Calculated properties

formula, space group, case, theory, remark, result
PdRh3Ni4As2P2, No. 38, -, hybrid DFT (HSE06), doubtful: it includes the strain energy of another functional's geometry, ΔE vs. I4mm order -2.836 meV per atom
Sc2InTe, R-3m, -, DFT (PBEsol), -, elastic stiffness c13 58.91 GPa; elastic stiffness c33 95.57 GPa; elastic stiffness c44 56.15 GPa; Poisson's ratio (Voigt–Reuss–Hill average) 0.306; isotropic aggregate VP 4.309 km s⁻¹; transverse wave speed cT in a polycrystalline solid 2.279 km s⁻¹
Al4SiO8, No. 12, (001) in-plane biaxial strain of -2.4%, PET-OMat-S+D3(BJ) (machine-learned potential), -, strain energy per atom 12.71 meV per atom; mean in-plane normal stress in the tension-positive convention -8.507 GPa
CsNa2Sb, No. 225, -, hybrid DFT (HSE06), -, computed band gap 1.25 eV
V2InGe, No. 123, -, DFT (PBEsol), -, atomic volume 15.7 A^3/atom
ordered ScGa0.5Al1.5, No. 166, -, hybrid DFT (HSE06), -, computed band gap 0.00 eV
TiMoRu2, No. 123, (100) in-plane biaxial strain of +1.6%, DFT (PBEsol), -, average Fermi velocity 4.312 10⁵ m/s; strain energy per atom 10.03 meV per atom; mean in-plane normal stress in the tension-positive convention 7.258 GPa
Mg2Y2O5, No. 194, -, DFT (r2SCAN), -, G_VRH 52.35 GPa; Hill-averaged Young's modulus 138.2 GPa; elastic stiffness c11 217.1 GPa; elastic stiffness c12 135.3 GPa; elastic stiffness c13 64.14 GPa
EuAuTeF, No. 129, -, DFT (r2SCAN), -, formation energy -1.98 eV atom⁻¹
Ti3AlN, No. 221, uniaxial strain ε = +3.6% along [001], PBEsol+DMFT, -, computed band gap 0.00 eV
ordered In0.5Al0.5S0.25Te0.75, No. 156, (0001) in-plane biaxial strain of +2%, r²SCANh, -, computed minimum direct band gap 1.097 eV
InIrLi2, No. 139, -, PET-OMat-S (machine-learned potential), -, G_VRH 20.42 GPa; Hill-averaged Young's modulus 55.80 GPa; elastic stiffness c11 117.7 GPa; elastic stiffness c12 111.2 GPa; elastic stiffness c13 50.16 GPa; elastic stiffness c33 60.67 GPa
CdHg2SSe2, No. 44, -, DFT (r2SCAN), -, atomic volume 28.2 A^3/atom
Ti2Ir2Co2MgGa, No. 115, -, DFT (PBEsol), -, frequency of the lowest Γ-point optical mode (negative values denote imaginary frequencies) 104.2 cm⁻¹
Mg3Ga2P4, No. 15, at a pressure of 6 GPa, PBEsol+D3, -, computed minimum direct band gap 0.757 eV
NbAg5, No. 123, -, WC, doubtful: it includes the strain energy of another functional's geometry, formation energy 0.10 eV atom⁻¹
Pt2Co5Ni3, No. 156, -, PET-OMat-S (machine-learned potential), -, elastic stiffness c44 67.88 GPa; Poisson's ratio (Voigt–Reuss–Hill average) 0.307; isotropic aggregate VP 5.220 km s⁻¹; transverse wave speed cT in a polycrystalline solid 2.752 km s⁻¹; Debye temperature (elastic) 399.2 K
Ni4Cu3Zn, No. 139, -2.4% biaxial (100) strain at constant perpendicular cell length, DFT (r2SCAN), "doubtful: the average over energy may be far from the value at the Fermi level itself, and can even change the other way", electronic density of states near the Fermi level (within about 0.2 eV) 1.062 states/eV per atom
ordered Hf0.5Zr0.5S1.25Se0.75, No. 6, shear strain of +4.5% between the [100] and [010] directions, rev-vdW-DF2, doubtful: the gap is so narrow that the bands may be inverted, electron effective mass m* 0.40 m_0
PtCo2, No. 227, up-up-down-down antiferromagnetic order, DFT (r2SCAN), -, total magnetic moment per atom 0.00 μB/atom
NbTi2Si2C5, No. 156, -, DFT (PBEsol), without LO-TO splitting, highest phonon wavenumber at q = 0 (without LO–TO splitting) 768 cm⁻¹
Na2Ge4O9, No. 29, -, HISS, -, computed band gap 5.74 eV
SrPbGe2O6, No. 225, -, DFT (PBEsol), -, atomic volume 11.2 A^3/atom
V3Al2C2N3, No. 160, (10-10) in-plane biaxial strain of -2%, DFT (r2SCAN), -, atomic volume 8.4 A^3/atom
BaZrN2, No. 166, (10-10) in-plane biaxial strain of -0.8%, MACE-MPA-0 (machine-learned potential), -, strain energy per atom 1.873 meV per atom; mean in-plane normal stress in the tension-positive convention -2.369 GPa
Ti3RuZn2, No. 123, uniaxial strain ε = +3% along [001], MACE-MPA-0 (machine-learned potential), -, strain energy per atom 4.117 meV per atom; stress along the uniaxial loading direction (positive for tension) 2.713 GPa
AgCuSe2, No. 14, -, DFT (r2SCAN), -, atomic volume 20.6 A^3/atom
TiBi, No. 198, -, DFT (r2SCAN), -, atomic volume 21.5 A^3/atom
SnC, P3m1, -, r²SCAN+D3(BJ), -, atomic volume 15.9 A^3/atom
Fe2Pd2Ni5, No. 12, (010) in-plane biaxial strain of +3%, DFT (PBEsol), -, total magnetic moment per atom 1.06 μB/atom
ZrNbSiGe, No. 47, (100) in-plane biaxial strain of -1%, DFT (r2SCAN), -, lattice parameter a 3.796 angstrom; lattice constant b 3.785 angstrom; unit-cell parameter c 4.805 angstrom; crystal density 6.850 g/cm3; mean NN distance 2.681 angstrom; smallest first-neighbour distance of silicon 2.681 angstrom
Gd3In5O12, No. 230, -, HSE12s, -, computed band gap 3.66 eV